At the r2SCAN+U level, LiCoBr2F (P-1) shows a formation energy per atom of -1.59 eV/atom.

At the DFT (r2SCAN) level, AlHf2O3 (aluminum hafnium oxide) (Pmma) shows a computed band gap of 0.00 eV.

At the r2SCAN+rVV10 level, SbAs (R-3m) shows a shear modulus of 29 GPa and a modulus of elasticity in tension of 71 GPa.

According to PBEsol+DMFT at 600 K, CsLiFeCrV2O9 (P21/m) (double counting: following, kelvin: 600) has a minimum of the magnetic-ion character at the VBM and at the CBM (DMFT, 0 if gapless or if the gap is set by a wide band) of 2 %.

At the r2SCAN+rVV10 level, Cu5Se3 (copper selenide) (Pmmn) shows a volume per atom of 16.8 Å3/atom.

At the DFT (r2SCAN) level, the (01-18) facet of Ti2MoFe6 intermetallic (R-3m) shows a surface energy per unit area of 2.70 J m-2.

At the DFT (r2SCAN) level, double perovskite MgLa2GeO6 shows a volume per atom of 11.7 Å3/atom.

According to r2SCAN+rVV10, MgMnTa2Se6 (magnesium manganese tantalum selenide) (P-1) has a net magnetization of 0.15 μB/atom.

According to hybrid DFT (HSE06), double perovskite AgKCs2F6 has a computed smallest direct band-gap energy Eg,dir of 3.09 eV.

According to DFT (r2SCAN), Sc6FeTe2 (P-62m) has a K0 of 71 GPa.

According to DFT (r2SCAN), Ca5Cr3O13 (calcium chromium oxide) (P6_3/m) has a net magnetization of 0.10 μB/atom.

At the r2SCAN+U level, Y2Ni2O5 (yttrium nickel oxide) (P-1) shows a net magnetization of 0.00 μB/atom.

According to DFT (r2SCAN), Ca2Gd2O5 (calcium gadolinium oxide) (Cmcm) has a volume per atom of 14.6 Å3/atom.

According to r2SCAN+rVV10, La2TiWS6 (lanthanum titanium tungsten sulfide) (P2_1) has a formation energy per atom of -1.86 eV/atom.

According to r2SCAN+rVV10, Sn3O5Te (P2/m) has a mass density of 6.56 g cm⁻³, a ΔE vs. competing phases of 45 meV/atom, a cohesion energy of 4.63 eV/atom and a total DOS at the Fermi energy of 0.07 per eV per atom.

According to r2SCAN+rVV10, Rb2ZnCr2Se4 (rubidium zinc chromium selenide) (P4_2/nnm) has a shear modulus of 13 GPa and a modulus of elasticity in tension of 32 GPa.